Computed values

LAK on r2SCAN geometries predicts that a Zn atom (bonded to 4 O; 2.44 Å from the defect) at an O vacancy holding one H (charge -1; as H on metal; the missing O was bonded to 1 Ga and 2 Zn; nearest metals Zn at 1.5 Å, Ga at 1.6 Å, Zn at 1.9 Å, Ga at 3.2 Å and Zn at 3.2 Å) in amorphous gallium zinc oxide with an atomic Ga:Zn ratio of 1:2 (remark: such values missed their lab check; a learned potential made the glass; metals trap two of the electrons, and in HSE06 such forms are almost never as stable as charge +1) has a ⁶⁷Zn quadrupolar coupling constant C_Q of 20.6 MHz.